Calculated properties

crystal	system	functional	minimum Ta–Al interatomic distance in charge state +2 [angstrom]	minimum Ta–Al interatomic distance in charge state +1 [angstrom]	minimum Ta–Al interatomic distance in charge state 0 [angstrom]
aluminium antimonide (AlSb)	tantalum in an interstitial position	DD-RSH-CAM	2.79	2.65	2.64